Crystal; System; Method; Remark; E_a relative to separately adsorbed reactants [eV]
reaction Mo(EtCp)* + O* → Mo* + cyclo[C(CH2CH3)(O)CHCHCHCH]* on Mo(110); -; RPBE//rev-vdW-DF2; a lower path, on which other bonds change too, may exist; 2.56
Me-amd* + NH3* → HMe-amd* + NH2* on the Ru(10-15) surface; HMe-amd: N,N'-dimethylacetamidine, Me-amd: N,N'-dimethylacetamidinate; r²SCAN+rVV10//rev-vdW-DF2; the same calculation in rev-vdW-DF2 missed its lab check; 0.93
Al(CH3) + H → Al + CH4 (all species adsorbed on Rh(111)); -; optB88-vdW//rev-vdW-DF2; the same calculation in rev-vdW-DF2 missed its lab check; 1.64
the reaction Ta(CH3)3Cl2* + AlH(CH3)2* → Ta(CH3)3Cl* + AlH(CH3)2Cl* on Al-terminated Al3Ta(110); -; optB88-vdW//rev-vdW-DF2; "the same calculation in rev-vdW-DF2 missed its lab check; an adsorbed state has a lower form, perhaps behind a barrier; DFT didn't follow the whole path"; 0.52